First-principles data

1. BiSbSeTe2, nanosheet: DFT-PBE E_vac − E_CBM 4.50 eV
2. CdPbSSe [I-4m2]: DFT-r2SCAN (remark: doubtful: the cell and its end members may not have kept one structure) enthalpy of mixing ΔH_mix from the P4/mmm end members Pb2SSe and Cd2SSe 28.08 meV atom⁻¹
3. Sc2OSSe(11-20) slab [P63mc, #186], 5.3 Å thick layer: DFT (LDA) (remark: doubtful: it includes the strain energy of another functional's geometry) surface formation energy 1.07 J/m^2
4. CdZn2Se3 [P63mc], (10-10) surface, 3.5 Å film: DFT-PBEsol ionization potential (IP) 5.57 eV
5. Mg6SiSn2 [Immm], (001) surface, 14.0 Å film: DFT-PBEsol ionization potential (IP) 3.91 eV
6. Na3Li5Se4 (sodium lithium selenide) [P-43m, #215]: MACE-MPA-0 (machine-learned potential) E_form -1.15 eV atom⁻¹
7. ZrTa2C3 (zirconium tantalum carbide) [P-3m1, #164]: DFT-PBE cell volume per atom 11.7 Å³ per atom
8. WCrSi4 (tungsten chromium silicide) [C2/m, #12], (100) surface plane, 11.5 Å thick layer: DFT-PBEsol (remark: doubtful) avg. NN distance rNN 2.490 Å, slab thickness d between the centres of the outermost atoms 10.04 Å, shortest interatomic distance 2.451 Å